orthorhombic FeOCl (Pmmn, #59) by r²SCAN+U+rVV10 (remark: without LO-TO splitting) → ω_max(Γ) 660 1/cm
Ba2YInS5 (Cmc21) by r2SCAN → n_a 2.349, refractive index for light polarized along the b axis 2.296, index of refraction for c-polarized light 2.285
rhombohedral ZnBiO3 (R3, #146), 300 K by r2SCAN → lattice thermal conductivity (k_L) 2.0 W m-1 K-1, lattice thermal conductivity without isotope scattering 2.0 W m-1 K-1, phonon thermal conductivity κ_ph in grains of size 100 nm 1.6 W m-1 K-1, lattice thermal diffusivity (D_lat) 0.72 mm²/s, isochoric volumetric heat capacity 2.76 MJ/(m³ K), heat-capacity-weighted anharmonic phonon linewidth as a percentage of frequency 6.9
tetragonal Si2BAs (I-42d, #122), electrons in the conduction band by HSE06 + spin-orbit coupling → S at carrier concentration 1e+18 cm⁻³ and T = 900 K -141 μV K⁻¹, S at carrier concentration 1e+19 cm⁻³ and T = 900 K -364 μV K⁻¹, S at carrier concentration 1e+20 cm⁻³ and T = 900 K -207 μV K⁻¹, S at carrier concentration 1e+21 cm⁻³ and T = 900 K -64 μV K⁻¹
olivine-type Ca2GeO4 by r2SCAN → rms deviation of oxygen atoms from their equilibrium positions along one axis at 0 K 5.7 pm, rms deviation of oxygen atoms from their equilibrium positions along one axis at 300 K 8.7 pm, rms deviation of calcium atoms from their equilibrium positions along one axis at 0 K 4.7 pm, rms deviation of calcium atoms from their equilibrium positions along one axis at 300 K 8.4 pm, rms deviation of germanium atoms from their equilibrium positions along one axis at 0 K 3.6 pm, rms deviation of germanium atoms from their equilibrium positions along one axis at 300 K 7.1 pm
monoclinic LiSbS2 (C2/c, #15) by r2SCAN → calculated direct band gap with SOC 0.62 eV
CaSnSe3 (R-3) by r²SCAN+rVV10 → phonon free energy at 50 K 25 meV per atom, phonon free energy at 100 K 20 meV per atom, phonon free energy at 200 K -4 meV per atom, phonon free energy at 298 K -38 meV per atom, phonon free energy at 600 K -188 meV per atom, phonon free energy at 1000 K -447 meV per atom
cubic antiperovskite Ca3PN by HSE06 + spin-orbit coupling → S (undoped, 900 K) -77 μV K⁻¹
AgInSeS (Cc), electrons by r²SCAN + spin-orbit coupling (remark: The undoped crystal's own electrons and holes change the coefficient by 10 μV/K or more up to 10¹⁸ per cm³ at 900 K, and the second set's often at heavier doping and lower temperature too. Those values hang on the gap, and on giving electrons and holes the same relaxation time. r2SCAN usually makes a gap too narrow. HSE06 gives these bands a gap of 1.22 eV) → peak thermoelectric power factor per relaxation time at 300 K 1.2 ×10¹⁰ W/(m K² s), peak thermoelectric power factor per relaxation time at 600 K 3.4 ×10¹⁰ W/(m K² s), peak thermoelectric power factor per relaxation time at 900 K 6.3 ×10¹⁰ W/(m K² s)
monoclinic GaH6B (C2/c, #15), p-type transport by r²SCAN + spin-orbit coupling → peak thermoelectric power factor per relaxation time at 300 K 11 ×10¹⁰ W/(m K² s), peak thermoelectric power factor per relaxation time at 600 K 22 ×10¹⁰ W/(m K² s), peak thermoelectric power factor per relaxation time at 900 K 27 ×10¹⁰ W/(m K² s)
Na3ReO5 (P3121) by r2SCAN → max. EO coefficient r_ij 1.23 pm/V, maximum electro-optic figure of merit n³r 6.40 pm/V, max. EO figure of merit n³r/ε_r (ε_r parallel to the field) 0.71 pm/V
HfSe3 (P21/m), holes by HSE06 + spin-orbit coupling → S at carrier concentration 1e+18 cm⁻³ and T = 900 K -75 μV K⁻¹, S at carrier concentration 1e+19 cm⁻³ and T = 900 K 400 μV K⁻¹, S at carrier concentration 1e+20 cm⁻³ and T = 900 K 250 μV K⁻¹, S at carrier concentration 1e+21 cm⁻³ and T = 900 K 102 μV K⁻¹